Computed values

## ScCuAl in Cmcm
PBE results
incompressibility: 98 GPa

## TlCaCl3 in Cmcm
DD-RSH-CAM with spin-orbit coupling results
calculated bandgap difference (lowest direct − fundamental, DD-RSH-CAM): 0.28 eV

## Ge2HS4Cl in P1
r²SCAN+D4 results
calculated difference between the minimum direct gap and the fundamental band gap of the freestanding monolayer: 0.00 eV
IP of the freestanding monolayer: 6.78 eV
vacuum-level shift from one side of a freestanding layer to the other: 0.85 eV
calculated Eg(monolayer) − Eg(bulk): 0.32 eV
2D magnetization M2D of a freestanding layer: 0 μB per nm²

## CuZn4As3 in Cm
r²SCAN+rVV10 results
formation enthalpy: -0.1 eV per atom

## CsMnVS4 in I-4
r²SCAN results
net magnetic moment μ: 0.0 μB per atom

## LiBaSb in P-6m2
HSEsol results
net magnetic moment μ: 0.0 μB per atom

## Cr2SnS4 in Imma
r²SCAN results
formation enthalpy: -0.8 eV per atom

## CrSbO4 in P2_1/c
r²SCAN+U results
max. atomic moment: 2.43 Bohr magnetons
Js: 0.00 T
energetic preference for ferromagnetism over the lowest-lying alternative ordering: -8.5 meV per magnetic atom

## sulvanite-type Cu3TaTe4
HSEsol results
net magnetic moment μ: 0.0 μB per atom

## Li2SiAs2 in I-42d
HSE06 results
calculated electronic band gap: 2.1 eV

## LiCoSO3F3 in P-1, element: Li
r²SCAN+U results
hull distance of the fully Li-depleted structure: 52 meV per atom

## Ta7Te24I10 in P-1
r²SCAN+rVV10 results
net magnetic moment μ: 0.0 μB per atom

## SrLu2Te4 in C2/m
HSE06 results
calculated electronic band gap: 1.6 eV

## Fe5Nb2O12 in R3
r²SCAN+rVV10 results
net magnetic moment μ: 0.2 μB per atom

## scheelite-type HfSiO4
r²SCAN results
net magnetic moment μ: 0.0 μB per atom

## NaMnO4 in I41/a
PBE results
formation enthalpy: -1.5 eV per atom

## LaZnSb in P4/nmm, compare: mixture
RPBE against the same mixture results
RPBE formation energy with respect to the mixture of competing phases: 270 meV per atom

## NaMgCd3P3 in P2_1/m
r²SCAN results
mean atomic volume: 22 Å³ per atom

## LuBiO2Cl2 in P4mm
HSE06 results
calculated minimum vertical gap between the valence and conduction bands: 4.11 eV

## Ra4Ba4PbGe3 in Pm
r²SCAN+rVV10 results
mean atomic volume: 41 Å³ per atom

## MgVICl3 in C2/m
r²SCAN+U results
density: 3.16 g/cm³
E_compound − E_competing phases: 22 meV per atom

## LaAlN2 in P2_1/c
r²SCAN results
formation enthalpy: -1.5 eV per atom

## NiZrO3 in P2_1/c, nonmagnetic calculation
PBE results
density: 5.83 g/cm³
cohesive energy Ec: 6.29 eV per atom

## Li3MnN2 in Ibam
r²SCAN results
max. atomic moment: 3.21 Bohr magnetons
Js: 0.79 T